the reaction Rh(C2H4)2* → Rh(C2H4)* + C2H4* on Al/Rh-terminated RhAl(110) precovered with 11.9 Al per nm², 1.01 nm² cell
functional: r²SCAN+rVV10//rev-vdW-DF2
remark: the same calculation in rev-vdW-DF2 missed its lab check on clean surfaces' barriers
barrier height from the adsorbed reactant to the transition state: 0.03 eV
reverse reaction barrier with respect to separately adsorbed products: 1.32 eV

amorphous gallium zinc oxide with an atomic Ga:Zn ratio of 1:5, Zn atom (bonded to 4 O; to 5 O without the defect; 3.22 Å from the defect) at an O vacancy holding two H (charge 0; as two H on metals; the missing O was bonded to 4 Zn; nearest metals Zn at 1.6 Å, Zn at 2.1 Å, Zn at 2.1 Å, Zn at 2.7 Å and Zn at 3.5 Å)
functional: r²SCAN
remark: not checked against measurements; a learned potential made the glass; includes a lasting rearrangement of the glass; with the core hole its sign may differ
initial-state zinc 1s core-electron binding energy minus its mean value in the film without defects: 0.15 eV
change in the atom's initial-state Zn 1s binding energy on introducing the defect: -0.03 eV

α-cristobalite SiO2(101) with 4.9 single silanols per nm², band of the O-H stretch of weakly hydrogen-bonded OH bonded to Si (the 2nd highest in wavenumber of 3 such; one mode per cell) at the reacting site after the step Hf-O-H* + HfCl4 → Hf-O-HfCl3* + HCl (earlier: HfCl4 binds at O-H and loses Cl as HCl, then H2O replaces the grafted group's Cl with OH, releasing HCl (three times)), 1.6 nm² cell
functional: r²SCAN+rVV10
remark: the product may have lower forms
mean length of the bonds involved in the stretch: 0.968 angstrom
Cartesian interatomic force constant along the bond: 46.7 eV/Å²
H-bond length d(H···Cl): 2.43 angstrom

YF3(010) plus one YF3 unit, reaction Y* + 3 F* + 3 CH4(g) → Y(CH3)3(g) + 3 HF(g) at the added Y atom (originally bonded to 6 F), in-plane supercell area: 1.66 nm2
functional: r²SCAN+rVV10
remark: this method missed its lab check on which materials etch
net reaction energy per atom removed: 11.79 eV

the reaction NbBr5* → NbBr4* + Br* on Si-terminated NbSi2(10-12) precovered with 9.8 H per nm², 1.53 nm² cell
functional: harmonic transition-state theory on rev-vdW-DF2
remark: this method missed its lab check on clean surfaces' barriers; the surface itself rearranges; the layer rearranges into a higher form than its reference, and a lower one may exist; it may split as it lands; may be too fast, as any rise to the separated fragments isn't counted
log10(kf/s⁻¹) at 200 °C: 11.5
log10(kf/s⁻¹) at 300 °C: 11.7
log10(kf/s⁻¹) at 400 °C: 11.9

amorphous indium gallium oxide with an atomic In:Ga ratio of 1:1, O atom (bonded to 3 In and 1 Ga; 3.09 Å from the defect) at interstitial H (charge -1; as a hydroxyl; nearest metals Ga at 2.5 Å, In at 2.5 Å, In at 2.7 Å, In at 2.7 Å and In at 2.8 Å)
functional: HSE06 on r²SCAN geometries
remark: such values missed their lab check; a learned potential made the glass; it may ionize in a larger cell; metals trap two of the electrons, and in HSE06 such forms are almost never as stable as charge +1; includes a lasting rearrangement of the glass
NQCC C_Q for ¹⁷O: 3.75 MHz

cyclo[CCHCHCHCHCH] adsorbed on Rh(100)
functional: rev-vdW-DF2
d(C_ads–Rh_surf), shortest: 1.95 angstrom
longest carbon-carbon bond length in the adsorbate: 1.47 angstrom

alpha-Al2O3, silicon-lanthanum pair (SiAl–LaAl), charge +1, atom: Si with 6 O at 1.81 to 1.84 Å, part of the defect
functional: HSE06 ΔSCF on r²SCAN geometries
remark: such values missed their lab check; the frozen core may make Si's shifts 10 to 20% too large
Si 2p XPS chemical shift vs. Si on the Al site (q = +1): -0.26 eV

Al (Fm-3m), Al-site Pd impurity at the 60° dislocation (b = 1/2⟨110⟩), Burgers vector b = 1/2⟨110⟩, ξ = ⟨110⟩, glide on (111), linear defect density of 1 per 8.5 Å
functional: GGA-PBEsol
remark: the same calculation in r2SCAN missed its lab check
defect–dislocation interaction energy, with attraction counted as positive: 0.19 eV

HfSSe (Se/Hf/S, bottom to top) atop monolayer ZrS2, AbC AcB stacking, stacking sequence read from the bottom up, capital letters denote anions, lattice-matched by strain
functional: r²SCAN+rVV10
remark: not checked against measurements
Γ-point valence band edge referenced to the upper vacuum level: -6.099 eV
fraction of the VBM probability density in layer 1 from the bottom: 0.00 %
fraction of the VBM probability density in layer 2 from the bottom: 100 %
M-point conduction-band minimum (CBM) measured from the upper-surface vacuum level: -5.169 eV
layer 1 character of the conduction-band minimum (bottom layer = 1): 100 %
layer 2 character of the conduction-band minimum (bottom layer = 1): 0.00 %

nitrogen-doped InSb (F-43m) with a dopant concentration of 4.5×10²⁰ atoms/cm³ (3.12% of the antimony replaced), neutral dopants in a periodic supercell, lattice constants fixed at the undoped r2SCAN+rVV10 values, without SOC
functional: LAK on r²SCAN geometries
remark: the same calculation in HSE06 missed its lab check; the doped cell's gap is inverted; the doped cell is a semimetal
computed change in Eg with doping (host-like valence edge to host-like conduction edge): -0.551 eV

amorphous indium zinc oxide with an atomic In:Zn ratio of 1:2, O atom (bonded to 2 In and 1 Zn; 2.68 Å from the defect) at interstitial H (charge -1; as a hydroxyl; nearest metals Zn at 2.4 Å, Zn at 2.4 Å, Zn at 2.4 Å, Zn at 2.4 Å and In at 2.5 Å)
functional: r²SCAN
remark: such values missed their lab check; a learned potential made the glass; it may ionize in a larger cell; metals trap two of the electrons, and in HSE06 such forms are almost never as stable as charge +1
NQCC C_Q for ¹⁷O: 4.57 MHz
quadrupolar asymmetry parameter ηQ: 0.60

polar orthorhombic (Pca21) HfO2 with Y on 6.25% of the cation sites and P on 6.25% of the cation sites, stress-free, one quasi-random Hf28Y2P2O64 cell
functional: DFT-LDA
remark: not checked against measurements
a: 5.206 angstrom
unit-cell dimension along the b axis: 5.008 angstrom
lattice constant c: 5.039 angstrom

Cl-for-Ni substitution at the coincidence-site-lattice interface of NiSi2(111) (Si-terminated) and TaN(0001) (WC-type, Ta-terminated), one solute per 0.88 nm² of interface, lattice-matched at 7:12 surface cells with a 10.9° twist, mismatch strain of -1% and -1% taken up by TaN
functional: r²SCAN
remark: this method missed its lab check; an idealized interface, with no sites tried inside the TaN; the host has moments that may be an artifact; the conductor would break within itself first
solute-induced change in the work of separation per solute atom in the Rice-Wang model, solute on the TaN side after fracture (negative = embrittling): -4.45 eV
segregation-induced change in W_sep per unit area (solute staying on the TaN fracture surface): -0.81 J/m^2

reaction in water of the HF2⁻ anion with the silicon nitride model compound SiF3-NHSiH3 to break the Si–N bond, etchant 1 mol dm⁻³, 1 additional explicit solvent water, associative mechanism
functional: ωB97M-V/SMD//B3LYP-D4
remark: this method missed its lab check; with so few waters the separated reactants lie too high, so the etchant seems too reactive
relative electronic energy of the pre-reactive complex (separated reactants set to zero): -26.1 kJ/mol
electronic energy of formation of the first intermediate (adduct) from the isolated reactants: -88.5 kJ/mol
electronic energy of the second transition state relative to the separated reactants (Si-O forms and 2 H transfers): -57.2 kJ/mol
relative electronic energy of the second intermediate (adduct, separated reactants set to zero): -128.8 kJ/mol
E_elec(TS3, Si–N cleavage) − ΣE_elec(isolated reactants): -88.0 kJ/mol
electronic energy of the post-reactive complex measured from the reactants at infinite separation: -145.0 kJ/mol

HfZrO4 (Pc), Si on Hf's site next to Ta on Hf's site, polar orthorhombic phase, Hf and Zr in alternate (001) planes, charge +1, C1 symmetry, local vibrational mode: the 3rd highest of 3
functional: r²SCAN
remark: its lab check passed, but had no case like this; may lie within the host's longitudinal optical band
harmonic vibrational frequency: 819 cm^-1
harmonic wavenumber for ²⁸Si → ³⁰Si isotopic substitution at the Si atom of the defect: 809 cm^-1
harmonic wavenumber after ¹⁶O → ¹⁸O isotopic substitution of one oxygen atom 1.68 Å from the defect's silicon: 810 cm^-1

a-GeSe, reaction Ge-Se + H2O → Ge-OH + H-Se of one molecule with one Ge-Se bond, for one 2.52 Å Ge–Se bond chosen for its low-energy transition state, attacked Ge coordinated by 3 Se, leaving Se by 2 Ge, Ge–Se–Ge angle 89°
functional: rev-vdW-DF2 on r²SCAN+rVV10 geometries
remark: barely checked against measurements; a learned potential made the glass; probably about 0.2 eV too low, to judge by coupled cluster on molecules; the attacked bond doesn't fully break; a higher saddle may lie on the way
ETS (vs. free gas + empty glass): 0.49 eV
reaction barrier measured from the molecule's most stable state beside the bond: 0.84 eV

β-Si3N4(0001) with 6.0 NH2 and 6.0 NH per nm², C atom (in C5H13O2Si; bonded to 3 H and O; 3.2 Å above the adsorbate-free surface's top heavy atom) of the adsorbed product of the step N-H* + Si(nPr)(OMe)3 → N-Si(nPr)(OMe)2* + MeOH, coverage 0.67 per nm²
functional: PBEsol ΔSCF on r²SCAN+rVV10 geometries
remark: not checked against measurements; the product may have lower forms
core-level C 1s binding-energy shift (relative to C bonded to 3 H and O in gaseous Si(nPr)(OMe)3, a mean over 3 such atoms): -1.01 eV

amorphous InGaZnO4 (cooled at 3 K/ps), Zn atom (bonded to 4 O; 3.70 Å from the defect) at an O vacancy (charge +2; the missing O was bonded to 2 In, 1 Ga and 1 Zn; nearest metals Zn at 2.3 Å, Ga at 2.3 Å, In at 2.4 Å, In at 2.4 Å and Zn at 3.7 Å)
functional: HSE06 on r²SCAN geometries
remark: such values missed their lab check; a learned potential made the glass
⁶⁷Zn quadrupole coupling constant (C_Q): 29.3 MHz

insertion channel of the gas-phase SiF2 + CuI reaction leading to Cu(SiF2I)
functional: PW6B95-D3(BJ)//ωB97X-D3(BJ)
remark: the same calculation in ωB97M-V missed its lab check on activation energies; part of the path wasn't followed, so the barrier may be higher
enthalpy change from the separated reactants to the singlet activated complex at 298 K: -90.8 kJ/mol

antipolar Pbca phase of HfO2 with 6.25% cation-site Al and 3.12% anion-site H substitution, zero stress, one Hf30Al2O62H2 special quasirandom structure (SQS)
functional: GGA-PBEsol
remark: not checked against measurements
shortest cell edge in the pseudocubic setting: 4.973 angstrom
pseudocubic lattice parameter bpc, with apc ≤ bpc ≤ cpc: 5.011 angstrom
largest pseudocubic lattice parameter: 5.186 angstrom

the aqueous cleavage of the Si-N bond of Si(OH)3-NH2 (a cluster model of silicon nitride) by HF2⁻, 1 further explicit water, etchant at 1 mol/L, associative path
functional: LC-ωPBE-D3(BJ)/SMD//B3LYP-D4
remark: this method missed its lab check; the change with temperature is unreliable; with so few waters the barrier may be far off; ωB97M-V's Si-N barriers are far below those from measured etch rates
log10 k (Eyring, per bond, k in s⁻¹, 80 °C, 1 M etchant): 3.0

Si–Ge bond oxidation by aqueous H2O2/HCl in the SiH3-GeH3 cluster model of SiGe, microsolvated by 3 additional waters, 1 M etchant with its components preassociated, oxidation in a single step
functional: PBE0-D3(BJ)/SMD//B3LYP-D4
remark: this method missed its lab check
ΔG(separated reactants → reactant complex) at 25 °C: 27.1 kJ/mol
activation Gibbs energy ΔG‡ with respect to separated reactants, Si–O and Ge–O bonds forming, Si–Ge and O–O bonds breaking, 2 H transfers, 25 °C: 122.0 kJ/mol
Gibbs free energy of the product complex relative to the separated reactants at 25 °C: -394.9 kJ/mol

gaseous Ga(SiCl3)Cl2, name: dichloro(trichlorosilyl)gallium
functional: binary-encounter-Bethe (BEB) theory on G0W0 levels//ωB97X-D3(BJ)
remark: not checked against measurements
Maxwellian electron-impact ionization rate coefficient at Te = 2 eV: 3.5e-16 m³/s
Maxwellian electron-impact ionization rate coefficient at Te = 3 eV: 3.6e-15 m³/s
Maxwellian electron-impact ionization rate coefficient at Te = 5 eV: 2.7e-14 m³/s
Maxwellian electron-impact ionization rate coefficient at Te = 10 eV: 1.5e-13 m³/s

SiH3Cl on diazabutadiene-precovered (0.7 iPr-dad nm⁻²) Si-terminated CoSi2(111), 1.49 nm² cell, iPr-dad: 1,4-diisopropyl-1,4-diazabutadiene
functional: RPBE//rev-vdW-DF2
remark: the same calculation in rev-vdW-DF2 missed its lab check on clean surfaces; the clean surface's cell may differ in width
change in adsorption energy relative to the clean surface (positive = weaker binding): 0.01 eV

H3PO4-mediated scission of the Si–O bond of Si(C6H5)(OH)2-OSiH3, a cluster model of a low-κ film or a silane monolayer, in water, with 3 extra explicit water molecules and 1 M etchant, via an associative route
functional: r²SCAN-D4/SMD//B3LYP-D4
remark: this method missed its lab check
maximum Gibbs energy rise from the reactants or any minimum to a later transition state at 25 °C: 66.1 kJ/mol
log10 k (Eyring, per bond, k in s⁻¹, 25 °C, 1 M etchant): 1.2

intermediate species in the vapor-phase ligand exchange of ZrF4 with BCl3 producing ZrClF3 and BCl2F, total spin 0, having both the existing and the new bonds
functional: ωB97X-D3(BJ)
distance between the B and F atoms that become bonded in the reaction: 1.43 angstrom
Mayer bond order of the B–F bond formed in the reaction: 0.91

NH3 adlayer/Al-terminated D0₂₃-ZrAl3(110), periodic surface cell of 1.47 square nanometres
functional: harmonic free energies on RPBE//rev-vdW-DF2
remark: not checked against measurements; rough, and ignores reactions
equilibrium areal density of the adsorbate at 200 °C and a NH3 pressure of 10 Pa: 0.0 per nm²
equilibrium areal density of the adsorbate at 300 °C and a NH3 pressure of 10 Pa: 0.0 per nm²
equilibrium areal density of the adsorbate at 400 °C and a NH3 pressure of 10 Pa: 0.0 per nm²

AlN(10-10), with one F on each top Al and one H on each top N, N atom (bonded to 2 C and Hf, and to Al of the surface) of intact adsorbed Hf(NMe2)4, adsorbed at a surface density of 1.08 × 10¹⁴ per cm²
functional: PBEsol ΔSCF on r²SCAN+rVV10 geometries
remark: its lab check passed, but had no case like this
binding energy Eb of the nitrogen 1s level with respect to the vacuum level of the surface without adsorbates (calibrated to one measured line): 404.15 eV
N 1s chemical shift referenced to the substrate's own N 1s line: 0.65 eV

the reaction N2H4* → 2 NH2* on Ru(0001) precovered with 2.0 CH2CHCHCH2 per nm², 1.02 nm² cell
functional: optB88-vdW//rev-vdW-DF2
remark: the same calculation in rev-vdW-DF2 missed its lab check on clean surfaces' barriers
barrier height from the adsorbed reactant to the transition state: 0.32 eV
reverse reaction barrier with respect to separately adsorbed products: 2.23 eV
ETS(covered) − ETS(clean), both relative to the gas phase: 0.54 eV

Ni2Al3 (P-3m1), Os migration by the vacancy mechanism, on Al's site, paired with a vacancy of Al, rich limits set by the pure elements or spontaneous vacancies, ignoring other compounds
functional: PBEsol on r²SCAN geometries
remark: the same calculation in r2SCAN missed its lab check; diffusion in real samples may be far faster
Ni-rich activation energy for diffusion via equilibrium vacancies: 3.25 eV
Al-rich activation energy for diffusion via equilibrium vacancies: 4.28 eV

monoclinic HfO2, vacancy-niobium pair (VO–NbHf), charge +2, spin 1/2, on the O site with 3 Hf at a mean 2.08 Å, about C1 symmetry, nucleus: O with 1 Nb at 1.97 Å and 2 Hf at 2.12 to 2.17 Å, 1.97 Å from the atom with the most spin
functional: r²SCAN on HSE06 geometries
¹⁷O quadrupole coupling constant: -2.04 MHz
∫(ρ↑ − ρ↓) dV over the atom's Voronoi cell: 0.057 electrons